Calculated properties

r2SCAN+D3(BJ) gives In substituting for Cd in CdZn3S4 (P3m1) (1 in 4) (remark: doubtful: the moment doesn't fit the electron count, so bands are partly filled on this k-mesh) a net spin moment of the cell of 0.889 μB and a largest spin moment on one atom of 0.151 μB.

DFT (PBE) gives I replacing Se in zinc-blende MgSe (12.5% I-doped) (remark: doubtful) a net spin moment of the cell of 0.000 μB and a largest spin moment on one atom of 0.000 μB.

RPBE predicts that P substituting for S in Al4Te2SeS (Pm) (1 in 4) (remark: doubtful: the moment doesn't fit the electron count, so bands are partly filled on this k-mesh) has a net spin moment of the cell of 0.890 μB and a largest spin moment on one atom of 0.331 μB.

DFT-LDA gives a neutral K vacancy defect (4-fold site) in K3TaO8 (I-42m, No. 121) (24-atom supercell) a net spin moment of the cell of 1 μB and a largest spin moment on one atom of 0.072 μB.

DFT (PBEsol) gives Cd replacing In in a sheet of ordered In0.5Ga0.5Se (25% Cd-doped) (remark: doubtful: the moment doesn't fit the electron count, so bands are partly filled on this k-mesh) a net spin moment of the cell of 0.875 μB and a largest spin moment on one atom of 0.091 μB.

DFT-LDA predicts that a neutral Pb-on-Te antisite in PbCdSeTe (R3m, No. 160) (28-atom supercell) has a net spin moment of the cell of 0.004 μB and a largest spin moment on one atom of 0.000 μB.

DFT (PBEsol) predicts that As replacing Te (site 1 of 4) in ordered Mg0.25Cd0.75Te (R3m, No. 160) (6.25% As-doped) (remark: doubtful) has a net spin moment of the cell of 0.436 μB and a largest spin moment on one atom of 0.061 μB.

PBE+U predicts that Ti replacing Al in AlInO3 (P63/mmc, No. 194) (substituted fraction x = 1/8) (remark: doubtful) has a net spin moment of the cell of 0.450 μB and a largest spin moment on one atom of 0.413 μB.

r2SCAN+D3(BJ)-ATM predicts that Br replacing Se in ordered MoSe0.5Te1.5 (P3m1, No. 156) (substituted fraction x = 1/4) (remark: doubtful) has a net spin moment of the cell of 0.001 μB and a largest spin moment on one atom of 0.000 μB.

r2SCAN meta-GGA predicts that Pb replacing In (next to 4 As) in In3PAs2 (I-4m2, No. 119) (16.7% Pb-doped, under -1.5% (001) epitaxial strain) (remark: doubtful) has a net spin moment of the cell of 0.376 μB and a largest spin moment on one atom of 0.037 μB.

DFT-LDA gives a neutral Mo vacancy defect (next to 3 Se and 3 Te) in ordered MoSe1.5Te0.5 (P3m1, No. 156) (24-atom supercell) a net spin moment of the cell of 0.001 μB and a largest spin moment on one atom of 0.000 μB.

DFT (PBEsol) predicts that a neutral N vacancy defect (site 8 of 8) in ordered Ge0.5Si2.5N4 (Pm, No. 6) (28-atom supercell) (remark: doubtful) has a net spin moment of the cell of 0.457 μB and a largest spin moment on one atom of 0.071 μB.